Relaxed structures from a DFT study of these cases:
- tetrakis(dimethylamido)hafnium adsorbed on a full inhibitor layer of ethanol (bound by EtOH + OH* → C2H5O* + H2O; 5.7 per nm²) on wurtzite CoO(0001) with 5.7 bridging OH per nm² (a model of cobalt's native oxide)
- the reaction [C2H5O]* + Hf(NMe2)4 → NMe2* + [C2H5O]Hf(NMe2)3 (Hf(NMe2)4 = tetrakis(dimethylamido)hafnium) at a full inhibitor layer of ethanol (bound by EtOH + OH* → C2H5O* + H2O; 5.7 per nm²) on wurtzite CoO(0001) with 5.7 bridging OH per nm² (a model of cobalt's native oxide)
- tetrakis(dimethylamido)hafnium adsorbed on a full inhibitor layer of ethanol (bound by EtOH + OH* → C2H5O* + H2O; 5.7 per nm²), less one molecule per cell, on wurtzite CoO(0001) with 5.7 bridging OH per nm² (a model of cobalt's native oxide)
- the reaction [C2H5O]* + Hf(NMe2)4 → NMe2* + [C2H5O]Hf(NMe2)3 (Hf(NMe2)4 = tetrakis(dimethylamido)hafnium) at a full inhibitor layer of ethanol (bound by EtOH + OH* → C2H5O* + H2O; 5.7 per nm²), less one molecule per cell, on wurtzite CoO(0001) with 5.7 bridging OH per nm² (a model of cobalt's native oxide)
- the reaction O-H* + Hf(NMe2)4 → O-Hf(NMe2)3* + HNMe2 (Hf(NMe2)4 = tetrakis(dimethylamido)hafnium) at a full inhibitor layer of ethanol (bound by EtOH + OH* → C2H5O* + H2O; 5.7 per nm²), less one molecule per cell, on wurtzite CoO(0001) with 5.7 bridging OH per nm² (a model of cobalt's native oxide)

They can include metastable forms and reference structures, such as a clean host or a free molecule. Learned potentials proposed many of the starting structures, and made any amorphous part.

A slab (C22Co48H68HfN4O56), relaxed in r2SCAN+rVV10 with the first 40 atoms held:
199
Lattice="12.7368 0 0 -6.3684 11.0304 0 0 0 30" pbc="T T F"
H 1.754 0.906 6
H 8.122 0.905 6.001
H 0.161 3.662 6
H 6.529 3.664 6.001
H -1.429 6.42 6.001
H 4.937 6.42 6
H -3.023 9.176 6.001
H 3.343 9.177 6.001
O 1.616 0.841 6.953
O 7.983 0.842 6.953
O 4.662 0.851 7.036
O 11.029 0.853 7.035
O 0.023 3.599 6.952
O 3.07 3.609 7.035
O 6.391 3.6 6.953
O 9.437 3.61 7.036
O -1.568 6.356 6.953
O 1.477 6.366 7.035
O 4.799 6.357 6.953
O 7.845 6.368 7.035
O -3.161 9.113 6.953
O -0.115 9.124 7.035
O 3.206 9.114 6.953
O 6.253 9.125 7.036
Co -0.131 1.685 7.573
Co 6.237 1.686 7.574
Co -1.722 4.443 7.574
Co 4.645 4.444 7.575
Co -3.314 7.199 7.574
Co 3.053 7.201 7.575
Co -4.906 9.958 7.574
Co 1.461 9.959 7.574
Co 3.227 1.888 7.74
Co 9.595 1.89 7.74
Co 1.635 4.645 7.739
Co 8.002 4.647 7.74
Co 0.044 7.403 7.741
Co 6.411 7.405 7.74
Co -1.549 10.16 7.74
Co 4.818 10.162 7.739
O 6.311 1.803 9.518
O -0.071 1.853 9.514
O -1.651 4.568 9.525
O 4.728 4.581 9.521
O -3.189 7.339 9.512
O 3.15 7.356 9.507
O -4.836 10.13 9.528
O 1.519 10.136 9.543
O 9.569 1.843 9.701
O 3.16 1.85 9.698
O 1.602 4.598 9.692
O 7.943 4.619 9.689
O -0.007 7.376 9.711
O 6.373 7.388 9.688
O -1.57 10.096 9.694
O 4.788 10.101 9.684
Co 6.315 3.656 10.127
Co 4.743 6.431 10.139
Co -3.238 9.188 10.122
Co 3.131 9.2 10.129
Co 1.502 0.945 10.197
Co 7.928 0.94 10.194
Co -0.052 3.681 10.201
Co -1.622 6.388 10.209
Co 4.728 0.902 10.324
Co 1.601 6.451 10.342
Co 7.974 6.482 10.328
Co 11.161 0.909 10.371
Co 3.181 3.691 10.396
Co 9.536 3.69 10.382
Co 0 9.204 10.438
Co 6.371 9.218 10.408
O -3.238 9.109 12.04
O 1.439 0.956 12.124
O 6.389 3.481 12.079
O -0.007 3.64 12.107
O -1.628 6.248 12.133
O 4.775 6.341 12.061
O 3.096 9.141 12.053
O 8.004 1.045 12.178
O 4.625 0.826 12.344
O 11.181 0.755 12.312
O 9.449 3.706 12.337
O 1.621 6.447 12.293
O 7.948 6.521 12.295
O 3.253 3.681 12.36
O 0.006 9.22 12.435
O 6.369 9.18 12.383
Co 6.264 1.64 12.458
Co 4.907 4.561 12.743
Co 7.837 4.633 12.743
Co -3.102 7.324 12.737
Co 3.253 7.349 12.71
Co -4.739 10.162 12.683
Co 1.648 10.204 12.738
Co 9.654 1.81 13.026
Co -0.068 1.887 12.981
Co -1.519 4.5 13.036
Co 1.511 4.557 12.979
Co -0.096 7.262 12.985
Co 6.258 7.301 13.021
Co 2.978 1.801 13.059
Co -1.783 9.991 13.083
Co 4.627 9.987 13.064
O 6.32 5.311 14.068
O -1.829 8.103 14.112
O 4.595 8.123 14.105
O -3.438 10.856 14.138
O 11.061 2.767 14.2
O 0.029 5.497 14.161
O 2.959 10.896 14.178
O 1.606 2.753 14.262
H 6.779 0.472 14.977
H 3.963 3.811 15.058
H -0.011 5.436 15.118
H -4.505 8.648 15.18
H 8.729 4.975 15.324
H 6.977 9.889 15.264
H 11.339 0.406 15.404
H 0.188 1.188 15.406
H 7.879 1.793 15.391
C 6.565 4.987 15.426
H 3.706 5.988 15.393
C -1.735 7.823 15.492
C 4.519 7.975 15.514
C -3.741 10.637 15.503
C 2.425 10.867 15.488
C 7.601 0.764 15.644
H 3.889 2.129 15.608
C -1.469 2.554 15.583
C 1.972 3.14 15.571
H 6.507 3.895 15.561
H -1.721 6.732 15.642
H 2.488 7.253 15.582
H 0.409 8.044 15.598
H 8.018 6.56 15.665
C -4.804 9.569 15.69
H 2.125 9.841 15.747
C 11.926 1.212 15.85
C 3.479 3.133 15.769
H 1.592 4.153 15.784
C 7.926 5.49 15.868
C 3.486 6.934 15.896
H 5.504 7.683 15.907
H -0.491 9.529 15.927
H 2.277 0.54 15.962
H -0.837 3.359 15.985
H -2.619 8.196 16.022
H 4.269 8.939 15.977
H -2.828 10.349 16.041
H 10.304 2.61 16.111
H 5.783 5.425 16.061
C -0.487 8.446 16.082
H 9.559 0.133 16.22
H 1.509 2.476 16.316
H 7.233 0.751 16.675
H -4.961 9.344 16.75
H 3.748 3.455 16.78
H 12.028 1.019 16.923
H 8.082 5.329 16.937
H 3.472 6.756 16.975
H -0.412 8.255 17.156
H 8.498 2.974 17.463
H 4.137 0.968 17.785
H 1.895 8.443 17.919
H -1.287 10.525 18.052
H 6.9 3.048 18.222
C 7.971 2.983 18.429
H 2.9 9.828 18.359
C 4.454 0.241 18.547
H 10.264 1.542 18.549
C 2.279 9.027 18.767
H -2.824 10.761 18.904
H 8.277 3.905 18.951
N 8.266 1.808 19.208
H -0.102 7.915 19.356
H 2.928 8.359 19.354
C 9.684 1.669 19.476
N 5.176 0.882 19.626
H 4.014 2.649 19.626
N 1.208 9.574 19.567
H 10.092 2.543 20.007
Hf 7.095 0.436 20.133
H 9.879 0.789 20.104
C 0.357 8.546 20.132
C 4.356 1.857 20.311
H -0.467 8.993 20.705
H 3.457 1.399 20.752
H 0.906 7.879 20.814
H 4.913 2.334 21.122
H 7.456 2.785 21.926
N 7.354 0.697 22.143
C 7.489 2.022 22.71
H 0.997 9.707 22.717
H 8.443 2.142 23.246
C 1.081 10.703 23.159
H 6.684 2.246 23.428
H 2.044 10.748 23.692
H 0.289 10.802 23.916

A slab (C14Co48H44O56), relaxed in r2SCAN+rVV10 with the first 40 atoms held:
162
Lattice="12.7368 0 0 -6.3684 11.0304 0 0 0 25" pbc="T T F"
H 1.754 0.906 6.001
H 8.122 0.905 6.001
H 0.161 3.662 6
H 6.529 3.664 6.001
H -1.429 6.42 6.001
H 4.937 6.42 6.001
H -3.023 9.176 6.001
H 3.343 9.177 6.001
O 1.616 0.841 6.953
O 7.983 0.842 6.953
O 4.662 0.851 7.036
O 11.029 0.853 7.035
O 0.023 3.599 6.952
O 3.07 3.609 7.035
O 6.391 3.6 6.953
O 9.437 3.61 7.036
O -1.568 6.356 6.953
O 1.477 6.366 7.035
O 4.799 6.357 6.953
O 7.845 6.368 7.035
O -3.161 9.113 6.953
O -0.115 9.124 7.035
O 3.206 9.114 6.953
O 6.253 9.125 7.036
Co -0.131 1.685 7.573
Co 6.237 1.686 7.574
Co -1.722 4.443 7.574
Co 4.645 4.444 7.574
Co -3.314 7.199 7.574
Co 3.053 7.201 7.574
Co -4.906 9.958 7.574
Co 1.461 9.959 7.574
Co 3.227 1.888 7.74
Co 9.595 1.89 7.74
Co 1.635 4.645 7.739
Co 8.002 4.647 7.74
Co 0.044 7.403 7.741
Co 6.411 7.405 7.739
Co -1.549 10.16 7.74
Co 4.818 10.162 7.739
O 6.295 1.806 9.517
O -0.078 1.87 9.515
O -1.645 4.574 9.529
O 4.784 4.607 9.503
O 3.119 7.323 9.525
O -3.195 7.367 9.506
O 1.511 10.126 9.544
O -4.85 10.152 9.532
O 3.137 1.811 9.689
O 9.524 1.866 9.691
O 1.614 4.605 9.694
O 7.974 4.63 9.696
O 0.027 7.362 9.718
O 6.373 7.397 9.688
O -1.562 10.082 9.696
O 4.76 10.068 9.673
Co 6.349 3.657 10.126
Co 4.741 6.449 10.149
Co -3.248 9.212 10.133
Co 3.106 9.171 10.141
Co 1.472 0.947 10.237
Co 7.904 0.928 10.197
Co -0.045 3.698 10.209
Co -1.621 6.415 10.183
Co 4.719 0.888 10.319
Co 11.121 0.901 10.281
Co 3.225 3.676 10.286
Co 7.979 6.497 10.324
Co 9.556 3.701 10.41
Co 1.596 6.432 10.428
Co 6.362 9.226 10.407
Co 0.001 9.185 10.459
O -3.276 9.178 12.049
O 6.447 3.497 12.077
O 0.06 3.697 12.13
O -1.691 6.321 12.092
O 4.771 6.376 12.071
O 3.061 9.112 12.068
O 11.082 0.746 12.201
O 1.401 1.044 12.189
O 7.95 1.016 12.175
O 3.393 3.653 12.221
O 4.616 0.822 12.335
O 7.938 6.55 12.289
O 9.473 3.7 12.378
O 1.61 6.377 12.425
O 6.375 9.225 12.38
Co 6.231 1.67 12.463
O -0.001 9.176 12.451
Co 4.976 4.595 12.726
Co -4.754 10.234 12.723
Co -0.211 1.918 12.814
Co 7.871 4.667 12.756
Co 3.24 7.337 12.773
Co -3.137 7.396 12.765
Co 1.62 10.183 12.76
Co 1.698 4.455 12.882
Co 9.585 1.778 13.05
Co -1.54 4.571 13.006
Co 6.265 7.344 13.023
Co 4.609 10.002 13.011
Co 2.995 1.861 13.055
Co -0.148 7.223 13.065
Co -1.788 10.01 13.103
O 11.154 2.645 14.136
O 6.341 5.346 14.065
O -1.903 8.202 14.14
O 4.617 8.158 14.103
O 2.974 10.929 14.159
O -3.451 10.966 14.152
O -0.442 5.64 14.29
O 2.001 3.115 14.393
H 0.229 5.206 14.827
H 6.929 0.766 15.058
H 3.643 4.155 15.135
H -4.52 8.813 15.334
H -5.766 10.067 15.284
H 8.153 2.001 15.386
C 6.494 4.992 15.429
H 8.658 4.959 15.403
C -1.449 2.652 15.547
C 2.841 3.471 15.472
H 6.392 3.902 15.538
C -1.768 8.017 15.539
C 4.597 8.156 15.523
C -3.76 10.826 15.528
C 2.53 11.001 15.502
H 0.388 1.571 15.596
H 0.363 8.312 15.55
H 11.682 0.541 15.655
C 7.8 1.004 15.679
H 3.574 6.277 15.692
H -1.7 6.944 15.748
H 2.504 7.683 15.687
H 7.96 6.521 15.85
C -4.827 9.772 15.763
H -0.568 9.791 15.831
H 2.161 10.018 15.827
H 2.255 0.756 15.924
H 3.355 2.575 15.854
H -0.977 3.592 15.862
H 5.557 7.777 15.905
H 4.497 9.185 15.892
C -0.618 1.477 16.013
H 10.291 2.63 16.01
H 5.689 5.448 16.021
C 7.843 5.439 15.959
C 3.464 7.304 16.048
C -0.525 8.718 16.046
H -2.65 8.406 16.06
H -2.85 10.571 16.087
H 9.737 0.229 16.162
H 1.593 5.046 16.287
C 2.065 4.113 16.608
H 7.475 1.055 16.722
H -5.021 9.63 16.831
H 1.287 3.436 16.964
H 7.956 5.184 17.016
H -0.545 1.432 17.104
H 3.44 7.291 17.142
H -0.403 8.587 17.125
H 2.728 4.355 17.444

A slab (C14Co48H44O56), relaxed in r2SCAN+rVV10 with the first 40 atoms held:
162
Lattice="12.7368 0 0 -6.3684 11.0304 0 0 0 25" pbc="T T F"
H 1.754 0.906 6.001
H 8.122 0.905 6.001
H 0.161 3.662 6
H 6.529 3.664 6.001
H -1.429 6.42 6.001
H 4.937 6.42 6.001
H -3.023 9.176 6.001
H 3.343 9.177 6.001
O 1.616 0.841 6.953
O 7.983 0.842 6.953
O 4.662 0.851 7.036
O 11.029 0.853 7.035
O 0.023 3.599 6.952
O 3.07 3.609 7.035
O 6.391 3.6 6.953
O 9.437 3.61 7.036
O -1.568 6.356 6.953
O 1.477 6.366 7.035
O 4.799 6.357 6.953
O 7.845 6.368 7.035
O -3.161 9.113 6.953
O -0.115 9.124 7.035
O 3.206 9.114 6.953
O 6.253 9.125 7.036
Co -0.131 1.685 7.573
Co 6.237 1.686 7.574
Co -1.722 4.443 7.574
Co 4.645 4.444 7.574
Co -3.314 7.199 7.574
Co 3.053 7.201 7.574
Co -4.906 9.958 7.574
Co 1.461 9.959 7.574
Co 3.227 1.888 7.74
Co 9.595 1.89 7.74
Co 1.635 4.645 7.739
Co 8.002 4.647 7.74
Co 0.044 7.403 7.741
Co 6.411 7.405 7.739
Co -1.549 10.16 7.74
Co 4.818 10.162 7.739
O 6.266 1.83 9.53
O -0.05 1.852 9.531
O -1.636 4.559 9.513
O 4.811 4.614 9.505
O -3.202 7.326 9.516
O 3.104 7.326 9.53
O 1.531 10.149 9.523
O -4.827 10.125 9.553
O 3.116 1.822 9.696
O 9.533 1.791 9.669
O 1.585 4.614 9.7
O 7.952 4.621 9.682
O 0.011 7.379 9.711
O 6.38 7.388 9.682
O 4.778 10.039 9.676
O -1.639 10.113 9.692
Co 4.743 6.462 10.141
Co 3.106 9.179 10.145
Co 7.878 0.944 10.201
Co -0.06 3.678 10.228
Co 3.23 3.701 10.232
Co 6.359 3.667 10.217
Co -1.631 6.389 10.179
Co -3.257 9.145 10.205
Co 1.484 0.911 10.278
Co 11.142 0.871 10.278
Co 9.535 3.653 10.3
Co -0.024 9.247 10.349
Co 4.7 0.911 10.351
Co 1.577 6.444 10.412
Co 7.966 6.47 10.368
Co 6.378 9.199 10.426
O -1.51 6.234 12.085
O 4.733 6.459 12.06
O -3.195 8.951 12.121
O 3.045 9.162 12.074
O 11.131 0.735 12.204
O 7.85 1.048 12.166
O 9.438 3.549 12.209
O 6.481 3.59 12.188
O 0.018 3.714 12.167
O 3.393 3.767 12.172
O 1.461 0.96 12.256
O 7.908 6.528 12.291
O -0.028 9.361 12.319
O 4.544 0.855 12.394
O 6.419 9.22 12.404
Co 6.146 1.776 12.471
O 1.555 6.429 12.456
Co 4.981 4.699 12.727
Co -0.117 7.432 12.71
Co 1.669 4.496 12.805
Co 3.217 7.394 12.789
Co -4.64 10.119 12.764
Co 1.616 10.252 12.766
Co -0.165 1.876 12.854
Co 2.987 1.983 12.948
Co 9.557 1.747 12.989
Co -1.643 4.464 12.956
Co 8.013 4.649 12.986
Co -3.059 7.187 12.954
Co 4.646 9.995 12.991
Co 6.29 7.339 13.059
Co -1.813 9.978 13.119
O 11.135 2.641 14.119
O 6.26 5.445 14.117
O 9.602 5.378 14.109
O -1.451 8.034 14.145
O 4.583 8.186 14.124
O 2.936 10.976 14.164
O 1.93 3.097 14.268
O -3.398 10.512 14.32
H 6.877 0.92 15.009
H -3.123 5.531 15.056
H 0.685 6.582 15.062
H 8.103 2.189 15.152
H -3.578 8.626 15.154
H -0.816 5.677 15.274
H 6.941 9.796 15.304
H 3.057 4.439 15.374
C -3.647 9.691 15.442
C 8.86 0.177 15.491
H 4.225 2.251 15.459
C -1.465 2.754 15.524
C 2.474 3.512 15.506
C 6.036 5.19 15.489
C -1.061 7.805 15.485
H 2.279 8.206 15.465
C 4.424 8.324 15.529
C 7.767 1.23 15.569
H 0.394 1.718 15.638
H 5.932 4.106 15.647
C -0.244 6.534 15.638
H 11.721 0.664 15.795
H -0.997 3.716 15.777
H 5.084 5.644 15.796
H 3.074 6.659 15.774
H -0.477 8.666 15.848
H 4.463 9.387 15.804
H 2.114 10.273 15.924
H 10.276 2.755 15.992
C 3.112 7.73 15.991
H 5.261 7.837 16.046
H 9.706 0.495 16.112
C -0.606 1.639 16.072
C 3.371 2.452 16.115
H 7.401 6.751 16.09
H -1.949 7.735 16.128
C -5.01 9.93 16.056
H 2.832 1.513 16.242
H 1.651 3.752 16.197
H -2.866 9.862 16.196
H 8.055 5.109 16.254
C 7.157 5.72 16.366
H -5.095 10.937 16.46
H 7.471 1.404 16.608
H 0.017 6.358 16.686
H -5.193 9.217 16.866
H 3.755 2.78 17.086
H 2.963 7.869 17.066
H -0.523 1.684 17.162
H 6.866 5.703 17.419

A slab (C14Co48H44O56), relaxed in r2SCAN+rVV10 with the first 40 atoms held:
162
Lattice="12.7368 0 0 -6.3684 11.0304 0 0 0 25" pbc="T T F"
H 1.754 0.906 6.001
H 8.122 0.905 6.001
H 0.161 3.662 6
H 6.529 3.664 6.001
H -1.429 6.42 6.001
H 4.937 6.42 6.001
H -3.023 9.176 6.001
H 3.343 9.177 6.001
O 1.616 0.841 6.953
O 7.983 0.842 6.953
O 4.662 0.851 7.036
O 11.029 0.853 7.035
O 0.023 3.599 6.952
O 3.07 3.609 7.035
O 6.391 3.6 6.953
O 9.437 3.61 7.036
O -1.568 6.356 6.953
O 1.477 6.366 7.035
O 4.799 6.357 6.953
O 7.845 6.368 7.035
O -3.161 9.113 6.953
O -0.115 9.124 7.035
O 3.206 9.114 6.953
O 6.253 9.125 7.036
Co -0.131 1.685 7.573
Co 6.237 1.686 7.574
Co -1.722 4.443 7.574
Co 4.645 4.444 7.574
Co -3.314 7.199 7.574
Co 3.053 7.201 7.574
Co -4.906 9.958 7.574
Co 1.461 9.959 7.574
Co 3.227 1.888 7.74
Co 9.595 1.89 7.74
Co 1.635 4.645 7.739
Co 8.002 4.647 7.74
Co 0.044 7.403 7.741
Co 6.411 7.405 7.739
Co -1.549 10.16 7.74
Co 4.818 10.162 7.739
O -0.054 1.863 9.529
O -1.617 4.613 9.495
O 4.757 4.588 9.529
O -3.237 7.336 9.528
O 3.086 7.365 9.545
O -4.808 10.103 9.542
O 1.549 10.195 9.504
O 6.306 1.809 9.55
O 3.123 1.838 9.678
O 9.612 1.815 9.676
O 1.588 4.602 9.714
O 7.868 4.605 9.695
O 0.032 7.342 9.677
O 6.34 7.347 9.68
O 4.772 10.048 9.699
O -1.694 10.116 9.658
Co 1.5 0.913 10.23
Co 7.937 0.976 10.207
Co -0.072 3.688 10.233
Co 9.54 3.704 10.182
Co -1.636 6.441 10.177
Co 4.692 6.437 10.152
Co -0.048 9.243 10.181
Co 3.078 9.209 10.18
Co 4.705 0.913 10.349
Co 11.192 0.872 10.334
Co 6.277 3.621 10.266
Co 3.2 3.674 10.332
Co -3.251 9.143 10.292
Co 1.577 6.434 10.429
Co 7.944 6.475 10.359
Co 6.4 9.175 10.367
O 9.48 3.721 12.119
O -1.493 6.37 12.066
O 4.634 6.462 12.073
O -0.067 9.279 12.085
O 2.96 9.286 12.143
O 1.428 0.952 12.159
O 8.128 1.078 12.166
O -0.12 3.718 12.168
O -3.165 9.03 12.218
O 11.231 0.729 12.314
O 4.643 0.9 12.278
O 6.334 3.511 12.272
O 3.3 3.666 12.295
O 7.932 6.51 12.325
O 6.474 9.135 12.351
O 1.557 6.387 12.479
Co 7.894 4.616 12.583
Co -4.646 10.158 12.73
Co 1.423 10.269 12.72
Co 6.358 1.646 12.774
Co 9.758 1.912 12.754
Co 1.56 4.442 12.782
Co 4.85 4.683 12.82
Co -0.082 7.464 12.755
Co 3.148 7.453 12.799
Co 4.727 9.903 12.784
Co 3.043 1.805 13.035
Co -1.671 4.624 12.997
Co -3.041 7.26 13.037
Co 6.232 7.287 13.042
Co -0.046 1.914 13.051
Co -1.66 10.075 13.2
O 6.536 0.088 14.127
O 10.992 2.734 14.127
O 4.457 8.352 14.096
O 1.51 2.828 14.158
O 5.837 5.682 14.229
O -1.326 8.281 14.153
O -3.388 10.954 14.161
O -2.665 5.739 14.302
H 7.512 4.498 14.646
H 9.435 5.339 14.897
H 0.547 0.01 15.249
C 6.717 5.119 15.153
H 8.025 0.834 15.346
H 3.197 4.545 15.329
C 7.046 0.334 15.425
H -0.007 6.338 15.446
H 7.929 6.889 15.383
H -5.267 9.366 15.356
C 10.638 2.809 15.492
C 1.538 3.177 15.531
H 0.926 7.848 15.511
C 4.179 8.568 15.469
C -3.694 10.837 15.537
H 9.584 3.126 15.576
C -1.199 8.125 15.553
H 3.389 9.331 15.565
H 10.299 0.687 15.67
H 5.927 2.141 15.711
H 0.782 3.952 15.727
H 2.843 6.894 15.671
H 3.661 2.898 15.777
H 6.185 4.396 15.789
C -5.12 10.373 15.76
C 2.91 3.679 15.934
C 0.042 7.334 15.9
H 0.849 10.405 15.936
H 2.83 0.773 16.037
H -1.499 3.588 15.985
C 7.389 6.174 16.012
H -2.088 7.617 15.951
H 5.075 8.976 15.96
H -1.14 9.116 16.025
H -3.008 10.122 16.01
H 1.264 2.304 16.14
H 4.508 6.533 16.104
C 6.101 1.195 16.233
C 10.819 1.486 16.207
C 3.734 7.296 16.16
H 11.874 1.22 16.267
H 5.138 0.697 16.359
H 6.643 6.723 16.589
H 8.103 5.727 16.711
H -5.374 10.356 16.825
H 2.934 3.975 16.986
H 0.162 7.217 16.981
H 6.512 1.417 17.221
H 10.419 1.532 17.224
H 3.486 7.491 17.208

A slab (C22Co48H68HfN4O56), relaxed in r2SCAN+rVV10 with the first 40 atoms held:
199
Lattice="12.7368 0 0 -6.3684 11.0304 0 0 0 30" pbc="T T F"
H 1.754 0.906 6
H 8.122 0.905 6.001
H 0.161 3.662 6
H 6.529 3.664 6.001
H -1.429 6.42 6.001
H 4.937 6.42 6
H -3.023 9.176 6.001
H 3.343 9.177 6.001
O 1.616 0.841 6.953
O 7.983 0.842 6.953
O 4.662 0.851 7.036
O 11.029 0.853 7.035
O 0.023 3.599 6.952
O 3.07 3.609 7.035
O 6.391 3.6 6.953
O 9.437 3.61 7.036
O -1.568 6.356 6.953
O 1.477 6.366 7.035
O 4.799 6.357 6.953
O 7.845 6.368 7.035
O -3.161 9.113 6.953
O -0.115 9.124 7.035
O 3.206 9.114 6.953
O 6.253 9.125 7.036
Co -0.131 1.685 7.573
Co 6.237 1.686 7.574
Co -1.722 4.443 7.574
Co 4.645 4.444 7.575
Co -3.314 7.199 7.574
Co 3.053 7.201 7.575
Co -4.906 9.958 7.574
Co 1.461 9.959 7.574
Co 3.227 1.888 7.74
Co 9.595 1.89 7.74
Co 1.635 4.645 7.739
Co 8.002 4.647 7.74
Co 0.044 7.403 7.741
Co 6.411 7.405 7.74
Co -1.549 10.16 7.74
Co 4.818 10.162 7.739
O 6.28 1.823 9.497
O -0.079 1.864 9.545
O 4.754 4.62 9.501
O 3.083 7.328 9.541
O -3.158 7.353 9.525
O -4.808 10.153 9.545
O 1.585 10.16 9.495
O -1.673 4.571 9.551
O 3.096 1.83 9.684
O 9.593 1.891 9.675
O 1.541 4.591 9.708
O 7.998 4.598 9.693
O -0.023 7.324 9.714
O 6.373 7.366 9.682
O 4.782 10.03 9.684
O -1.621 10.114 9.671
Co 7.944 0.978 10.091
Co 6.34 3.677 10.091
Co 4.718 6.46 10.143
Co -3.241 9.181 10.205
Co 0.013 9.225 10.243
Co 3.112 9.17 10.194
Co 1.466 0.942 10.283
Co 4.696 0.926 10.294
Co 11.124 0.871 10.297
Co -0.114 3.688 10.302
Co 3.183 3.692 10.268
Co -1.643 6.362 10.301
Co 7.999 6.469 10.293
Co 1.562 6.42 10.421
Co 6.414 9.198 10.375
Co 9.557 3.681 10.496
O 7.979 1.1 12.002
O 6.434 3.553 12.033
O 4.73 6.425 12.066
O 3.016 9.144 12.137
O -3.188 9.16 12.136
O 10.973 0.645 12.227
O 3.346 3.708 12.202
O 8.015 6.552 12.242
O 0.048 9.335 12.167
O 4.612 0.938 12.283
O 1.404 1.046 12.255
O -0.106 3.723 12.251
O -1.59 6.234 12.256
Co 6.279 1.709 12.395
O 6.53 9.2 12.355
O 9.484 3.641 12.456
O 1.545 6.386 12.462
Co -0.286 1.845 12.748
Co 4.958 4.622 12.683
Co 7.9 4.667 12.733
Co -0.116 7.433 12.688
Co 1.597 10.337 12.727
Co 1.595 4.425 12.812
Co 3.208 7.343 12.834
Co 4.733 9.845 12.813
Co -4.647 10.25 12.831
Co -3.052 7.373 12.853
Co 6.314 7.306 12.981
Co -1.659 10.108 13.019
Co 3.021 1.939 13.101
Co 9.546 1.742 13.213
Co -1.634 4.537 13.445
O 6.308 5.381 14.021
O -1.384 8.308 14.049
O 4.618 8.215 14.08
O -3.289 11.017 14.143
O 11.185 2.404 14.2
O 8.605 0.297 14.312
O 2.009 3.223 14.409
H -3.682 6.511 14.645
H 7.137 2.975 14.715
H 3.471 4.664 14.791
H 1.053 8.833 14.942
H 6.126 1.33 15.013
H 12.011 0.06 15.101
H 7.537 7.303 15.112
H -3.722 8.26 15.099
H -0.236 10.601 15.119
H 8.426 4.099 15.209
H 0.874 7.083 15.158
C 2.685 4.073 15.311
O -1.896 5.05 15.292
C -4.118 7.254 15.332
C 7.408 3.755 15.433
C 6.426 4.898 15.36
C -0.966 8.193 15.395
C 11.517 2.099 15.533
C 0.534 8.061 15.521
C 4.935 8.114 15.465
C 6.521 0.482 15.58
C 8.036 0.458 15.589
H 5.454 7.167 15.642
C -3.246 10.942 15.558
H 10.381 0.27 15.724
H -0.189 2.432 15.713
H 5.442 4.579 15.716
H 1.975 4.815 15.706
H 5.631 8.92 15.731
C 11.404 0.617 15.822
H 1.373 1.112 15.79
H -1.449 7.317 15.838
H 3.858 0.631 15.93
H -2.902 9.948 15.865
H -5.277 10.392 15.912
H 8.416 1.383 16.035
H 6.775 5.692 16.027
H -1.298 9.063 15.966
H 4.124 2.664 16.081
H 3.063 7.31 16.133
C 1.775 0.172 16.171
H 10.859 2.677 16.192
H 3.146 9.079 16.154
C 3.71 8.166 16.34
H 1.987 10.674 16.259
H 7.426 3.318 16.433
C 3.335 3.321 16.456
H 6.128 0.538 16.6
H 0.843 8.172 16.563
H 0.048 4.043 16.677
N -3.827 6.834 16.673
H 11.777 0.374 16.821
H 2.601 2.707 16.981
H 3.787 4.013 17.171
Hf -2.423 5.341 17.156
H 1.835 0.225 17.263
H 0.775 6.2 17.311
H 3.991 8.137 17.396
H -4.266 8.781 17.385
N -0.183 4.354 17.619
H 7.148 7.623 17.56
C 8.246 7.726 17.603
H 9.939 1.938 17.744
H -1.725 8.436 17.86
H 1.813 4.957 18.05
C 0.8 5.372 18.016
H 8.236 2.038 18.195
H -0.741 2.397 18.174
N 9.266 3.886 18.209
C 9.238 2.458 18.395
C -0.102 3.203 18.527
H 0.925 2.829 18.617
H -4.165 7.529 18.624
H 7.209 4.148 18.681
N -1.852 6.565 18.792
C -1.483 7.956 18.808
C 8.21 4.467 19.022
H 8.233 5.557 18.997
H 0.54 5.756 18.998
H -0.404 8.115 19.004
H 9.479 2.183 19.436
H -0.447 3.506 19.515
H -2.018 8.509 19.6
H 8.303 4.162 20.077
C -1.757 6.029 20.131
H -2.047 4.976 20.156
H -0.74 6.108 20.563
H -2.418 6.572 20.829
